Calculated properties

- Si2GeP4 (P21/m): PET-MAD-S 1.6 (machine-learned potential) formation energy from the elements 0.1 eV per atom
- orthorhombic Sr2HfTiO6 (#25), +3% biaxial (001) strain at constant perpendicular cell length: DFT (PBEsol) (remark: doubtful) m_h* (harmonic average over directions) 1.514 m_0
- NiIr (Fd-3m): MACE-MPA-0 (machine-learned potential) volume 13 Å³/atom
- tetragonal Zn2SSe (#115), +2.4% [001] uniaxial strain: DFT-LDA elastic strain energy 2.213 meV atom⁻¹, axial stress under uniaxial loading (tensile positive) 1.473 GPa